Compound; Symmetry; Functional; Result
Ra2ScPaO6; Fm-3m; r²SCAN; "mean Bader effective charge QB of Ra 1.61 e; mean Bader effective charge QB of Sc 2.11 e; mean Bader effective charge QB of Pa 2.86 e; mean Bader effective charge QB of O -1.37 e"
Na2Pb2Ge2O7; P-3; r²SCAN; "mean Bader effective charge QB of Na 0.89 e; mean Bader effective charge QB of Pb 1.27 e; mean Bader effective charge QB of Ge 2.44 e; mean Bader effective charge QB of O -1.31 e"
Zr3Zn2; C2/m; r²SCAN; "mean Bader effective charge QB of Zr 0.81 e; mean Bader effective charge QB of Zn -1.19 e"
Rb2CoCrSe4; Fddd; r2SCAN+rVV10; "mean Bader effective charge QB of Rb 0.82 e; mean Bader effective charge QB of Co 0.65 e; mean Bader effective charge QB of Cr 1.13 e; mean Bader effective charge QB of Se -0.85 e"
Nb2PdSi2; C2/m; r²SCAN; "mean Bader effective charge QB of Nb 1.01 e; mean Bader effective charge QB of Pd -1.16 e; mean Bader effective charge QB of Si -0.43 e"
Ni6RhIr; P-6m2; r²SCAN; "mean Bader effective charge QB of Ni 0.13 e; mean Bader effective charge QB of Rh -0.26 e; mean Bader effective charge QB of Ir -0.55 e"
MgNb2Rh3Bi3; Cc; r²SCAN; "mean Bader effective charge QB of Mg 1.61 e; mean Bader effective charge QB of Nb 1.28 e; mean Bader effective charge QB of Rh -1.20 e; mean Bader effective charge QB of Bi -0.19 e"
LiCo8O16; P1; r2SCAN+U; "mean Bader effective charge QB of Li 0.92 e; mean Bader effective charge QB of Co 1.66 e; mean Bader effective charge QB of O -0.89 e"
La2Ga2Al5; P4/mmm; r²SCAN; "mean Bader effective charge QB of La 1.15 e; mean Bader effective charge QB of Ga -1.57 e; mean Bader effective charge QB of Al 0.17 e"
Y3Pt4Al4; Immm; r²SCAN; "mean Bader effective charge QB of Y 1.76 e; mean Bader effective charge QB of Pt -3.03 e; mean Bader effective charge QB of Al 1.71 e"
ordered In0.5Ga0.5F2; Cmcm; r²SCAN; "mean Bader effective charge QB of In 0.95 e; mean Bader effective charge QB of Ga 2.22 e; mean Bader effective charge QB of F -0.79 e"
Bi6SbO12; R-3; r²SCAN; "mean Bader effective charge QB of Bi 1.99 e; mean Bader effective charge QB of Sb 3.05 e; mean Bader effective charge QB of O -1.25 e"
Sc2AgZn3; Pmm2; r²SCAN; "mean Bader effective charge QB of Sc 1.54 e; mean Bader effective charge QB of Ag -1.06 e; mean Bader effective charge QB of Zn -0.67 e"
ZrFe6Ge6; Immm; r²SCAN; "mean Bader effective charge QB of Zr 1.52 e; mean Bader effective charge QB of Fe 0.15 e; mean Bader effective charge QB of Ge -0.41 e"
TbRhO3; Pnma; r²SCAN; "mean Bader effective charge QB of Tb 2.20 e; mean Bader effective charge QB of Rh 1.30 e; mean Bader effective charge QB of O -1.17 e"
HfTi4Ni; P4/mmm; r²SCAN; "mean Bader effective charge QB of Hf -0.35 e; mean Bader effective charge QB of Ti 0.53 e; mean Bader effective charge QB of Ni -1.46 e"
CsHgN; C2/m; r2SCAN+rVV10; "mean Bader effective charge QB of Cs 0.73 e; mean Bader effective charge QB of Hg -0.38 e; mean Bader effective charge QB of N -0.36 e"
Ba3Te2O9; R-3c; r²SCAN; "mean Bader effective charge QB of Ba 1.65 e; mean Bader effective charge QB of Te 3.28 e; mean Bader effective charge QB of O -1.28 e"
CoMnFeO4; P4122; r2SCAN+U; "mean Bader effective charge QB of Co 1.38 e; mean Bader effective charge QB of Mn 1.82 e; mean Bader effective charge QB of Fe 1.91 e; mean Bader effective charge QB of O -1.28 e"
LiGaVO4; C2/m; r2SCAN+U; "mean Bader effective charge QB of Li 0.91 e; mean Bader effective charge QB of Ga 1.99 e; mean Bader effective charge QB of V 2.22 e; mean Bader effective charge QB of O -1.28 e"
Sr2AuGe2; C2/m; r²SCAN; "mean Bader effective charge QB of Sr 1.39 e; mean Bader effective charge QB of Au -1.06 e; mean Bader effective charge QB of Ge -0.86 e"
Er5Pt2Bi; I4/mcm; r²SCAN; "mean Bader effective charge QB of Er 1.36 e; mean Bader effective charge QB of Pt -2.41 e; mean Bader effective charge QB of Bi -1.97 e"
BaAg6Cl12; R-3; r2SCAN+rVV10; "mean Bader effective charge QB of Ag 0.77 e; mean Bader effective charge QB of Ba 1.67 e; mean Bader effective charge QB of Cl -0.53 e"
Na2Pd(SO4)2; P-1; r²SCAN; "mean Bader effective charge QB of Na 0.91 e; mean Bader effective charge QB of Pd 1.02 e; mean Bader effective charge QB of S 4.05 e; mean Bader effective charge QB of O -1.37 e"